{"compound": "clean (111) surface of rhodium", "system": "surface Rh atom (bonded to 9 Rh, and to N of the adsorbate; 0.1 Å above the adsorbate-free surface's top heavy atom) beside intact adsorbed pyridine, adsorbed at an areal density of 1.01/nm²", "method": "r2SCAN ΔSCF on r2SCAN+rVV10 geometries", "remark": "its lab check passed, but had no case like this", "core-level Rh 3d5/2 binding energy (from the Fermi level, calibrated to one measured line) [eV]": 306.99, "core-level Rh 3d5/2 binding-energy shift (relative to the substrate's own line) [eV]": -0.23, "initial-state part of the Rh 3d5/2 shift (relative to the substrate's own line) [eV]": -0.36, "final-state (screening) part of the Rh 3d5/2 shift (relative to the substrate's own line) [eV]": 0.13}